Simulation summary

According to r2SCAN+rVV10, W2MoTe4Se2 (space group P3m1) has a formation energy from the elements of -0.29 eV atom⁻¹.

At the r2SCAN+rVV10 level, K2NaAlAs2 (space group Ibam) shows a formation energy from the elements of -0.73 eV atom⁻¹.

According to r2SCAN, monoclinic AuAgP3 (space group C2/m, no. 12) has a formation energy from the elements of -0.11 eV atom⁻¹.

At the r2SCAN level, Ca3OsO6 (space group P21/c) shows a formation energy from the elements of -2.51 eV atom⁻¹.